Within r2SCAN+rVV10, the (100) face of LaCoAl (Pbcm, no. 57) (16.7 Å film) is found to have a work function of 2.3 eV.
A (110) thin film of Fe₄IrAl₅ (about 8 Å thick, with In for the outermost Al) was studied in PBEsol, where its net moment equals 0.8 μB/atom.
A neutral P-on-Fe antisite in Ta4FeP (P4/mcc) (24-atom cell, from the pure elements) was studied in HSE06 (remark: doubtful: it includes the strain energy of another functional's geometry), where its defect formation energy equals -4.0 eV.
YSc₂N₃ (P4/nmm, no. 129) was studied in PBEsol, where its energy of formation equals -2.0 eV/atom.
Within optB86b-vdW, CaPtPdGa₂ (I-4m2, no. 119) is found to have a density of states within about 0.4 eV of the Fermi level of 0.491 states/eV per atom.
Within RS-DDH, neutral P on the Ga site (PGa) (site 4 of 5) in Ga₅AlNP₅ (Pm, no. 6) (24-atom cell) (remark: doubtful: the step to a band edge, which was taken from another method's bands, may not hold here) is found to have a calculated gap between filled and empty levels of 0.422 eV.
Hg on the Ga site (HgGa) (site 2 of 4) in Ga₂SeS (P-6m2, no. 187) (1 in 24) was studied in rVV10 (remark: doubtful), where its net spin moment of the cell equals 0.118 μB and its largest spin moment on one atom equals 0.011 μB.
Within r2SCAN, Sr₂NiCuSb₂ (P-6m2, no. 187) (remark: doubtful) is found to have a density of states within about 0.4 eV of the Fermi level of 0.414 states/eV per atom.
Within BEEF-vdW, V₂ZnN (P6₃/mmc, no. 194) (remark: doubtful: it includes the strain energy of another functional's geometry) is found to have an energy of formation of -0.6 eV/atom.
Within r2SCAN+D3(BJ), SnZnTe₂ (P6₃mc, no. 186) is found to have a volume of 33 Å³/atom.
Within PBEsol+DMFT, Li on the Ge site (LiGe) in Fe₂CoGe (F-43m, no. 216) (1 in 8) is found to have a largest lasting moment of a d shell in the paramagnet of 2.434 μB and a largest instantaneous moment of a d shell of 2.666 μB.
A neutral Pt vacancy (next to 3 Co, 7 Ni and 2 Pt) in Co2Pt3Ni4 (C2/m) (36-atom cell, from the pure elements) was studied in r2SCAN (remark: doubtful: it includes the strain energy of another functional's geometry), where its defect formation energy equals 1.8 eV.
Within PBEsol, La2Cu3Si (P63/mmc) is found to have an elastic constant C33 of 177.4 GPa, an elastic constant C44 of 50.80 GPa, a Poisson's ratio (Hill average) of 0.275, a longitudinal speed of sound in a polycrystal of 4.471 km/s, a transverse speed of sound in a polycrystal of 2.491 km/s and an elastic Debye temperature of 316.9 K.
The (11-20) face of CdHg₂ZnS₄ (P3m1, no. 156) (8.1 Å film) was studied in PBEsol, where its surface energy equals 0.3 J/m2.
Neutral Ir on the Ga site (IrGa) (13-fold site) in SrIrRh₂Ga₄ (R-3m, no. 166) (32-atom cell) was studied in PBEsol, where its density of states within about 0.4 eV of the Fermi level equals 0.526 states/eV per atom.
Within PBEsol, In substituting for Ga in HfPtGa (P-62c) (1 in 12) is found to have a substitution energy of 0.7 eV.
Within PET-OMat-S (machine-learned potential), V₃B₃C (Cmcm, no. 63) is found to have a volume of 9 Å³/atom.
Within HSE03, La₂PtGe₃ (Pmm2, no. 25) is found to have a density of states within about 0.4 eV of the Fermi level of 0.384 states/eV per atom.
Within r2SCAN, P on the Se site (PSe) (next to 4 Hg) in MgHg₃Se₂Te₂ (Pmm2, no. 25) (1 in 8) is found to have a lattice constant a of 4.473 Å, a lattice constant b of 4.444 Å, a lattice constant c of 12.63 Å, a mean distance from the doped site to its 4 nearest neighbours of 2.468 Å and a change in volume per atom of -1.191 %.
Within PBEsol, hexagonal Pd2Ge (P-62m) is found to have an energy of formation of -0.6 eV/atom.
Within HSE06, neutral Ga on the Sb site (GaSb) (site 3 of 6) in Ga₅AlSb₆ (Pm, no. 6) (24-atom cell, from the pure elements) (remark: doubtful: it includes the strain energy of another functional's geometry) is found to have a defect formation energy of 1.9 eV.
Within rev-vdW-DF2, the (001) surface of RhPt3In (Cmcm) (7.9 Å film) (remark: doubtful: it includes the strain energy of another functional's geometry) is found to have a surface energy of 1.9 J/m2.
Within HSE06+D3(BJ), neutral Li at an interstitial site (Liᵢ) in Sc₂Br₂Cl (C2/m, no. 12) (30-atom cell) (remark: doubtful: a missing or small moment may come from starting with too little spin, or none) is found to have a net spin moment of the cell of 0.000 μB and a largest spin moment on one atom of 0.086 μB.
Within r2SCAN, the (001) surface of V8AlGe2 (C2/m) (5.6 Å film) (remark: doubtful: a missing or small moment may come from starting with too little spin, or none) is found to have a surface energy of 2.6 J/m2.